Computed values

Within LAK on r2SCAN geometries, an O atom (bonded to 3 In and 1 Ga; 3.86 Å from the defect) at interstitial H (charge +1; as a hydroxyl; nearest metals Ga at 2.5 Å, In at 2.7 Å, In at 2.8 Å, Ga at 3.1 Å and In at 3.1 Å) in amorphous InGaZnO4 (remark: such values missed their lab check; a learned potential made the glass) is found to have an electric quadrupole coupling constant C_Q of the O-17 nucleus of 1.78 MHz.